Calculated properties

compound & space group & theory & Eg^dir − Eg (DD-r2SCANH) [eV] \\
\hline
Cs2KYF6 & Fm-3m & DD-r²SCANH with spin-orbit coupling & 0.00 \\
BiRbCs₂F₆ & Fm-3m, no. 225 & DD-r²SCANH with spin-orbit coupling & 0.03 \\
Na3Bi2O2F5 & I4/mmm & DD-r²SCANH with spin-orbit coupling & 0.21 \\
ZnBe2O3 & Cmc21 & DD-r²SCANH with spin-orbit coupling & 0.02 \\
TaBa₂TlO₆ & Fm-3m, no. 225 & DD-r²SCANH with spin-orbit coupling & 0.39 \\
elpasolite AlLiK₂F₆ & - & DD-r²SCANH & 0.00 \\
VNa₅O₄F₂ & P2₁/c, no. 14 & DD-r²SCANH & 0.11 \\
Li13Sb3Te2 & C2/m & DD-r²SCANH with spin-orbit coupling & 0.39 \\
NaNO2 & P-421m & DD-r²SCANH & 0.39 \\
Tl₄TeO₅ & P4₁, no. 76 & DD-r²SCANH with spin-orbit coupling & 0.00 \\
BiLi₂O₃ & C2, no. 5 & DD-r²SCANH with spin-orbit coupling & 0.18 \\
TlCs₂SbCl₆ & Fm-3m, no. 225 & DD-r²SCANH with spin-orbit coupling & 0.00 \\
NaBF₄ & I-4, no. 82 & DD-r²SCANH & 0.36 \\
Na₃P₇ & R3c, no. 161 & DD-r²SCANH & 0.20 \\
BaMgF4 & Cmc21 & DD-r²SCANH with spin-orbit coupling & 0.00 \\
MgZr(PO₄)₂·4H₂O & P-1, no. 2 & DD-r²SCANH with spin-orbit coupling & 0.01 \\
Ba2CuO2Cl & R3m & DD-r²SCANH with spin-orbit coupling & 0.03 \\
MgKP & P4/nmm, no. 129 & DD-r²SCANH & 0.04 \\
TiTl₂O₃ & Pnma, no. 62 & DD-r²SCANH with spin-orbit coupling & 0.04 \\
La₂SeI₄ & C2/m, no. 12 & DD-r²SCANH with spin-orbit coupling & 0.41 \\
Th₂YSiN₅ & P4/ncc, no. 130 & DD-r²SCANH with spin-orbit coupling & 0.00 \\
RbClO₄ & Pnna, no. 52 & DD-r²SCANH with spin-orbit coupling & 0.00 \\
Al4BAs5 & I-4 & DD-r²SCANH with spin-orbit coupling & 0.59 \\
tetragonal WBaO₄ & - & DD-r²SCANH with spin-orbit coupling & 0.06 \\